compound & symmetry & functional & remark & mixing energy relative to SnS and SnSe in the P21/m structure [meV/atom] \\
\hline
monoclinic ordered SnSe$_{0.25}$S$_{0.75}$ & Cm & PET-MAD-S 1.6 (machine-learned potential) & doubtful: it includes the strain energy of another functional's geometry & 2.74 \\